monoclinic PtCuAl2 in #10, biaxial ε_∥ = -1.5%, (001) plane / PBEsol / longest distance from Pt to its first shell of neighbours 2.800 Å / strain normal to the (001) plane 1.454 %
Fe2PtNi in Pmmm, +2.4% uniaxial strain along [010] / PBEsol / longest distance from Pt to its first shell of neighbours 2.632 Å / mean transverse strain -0.745 %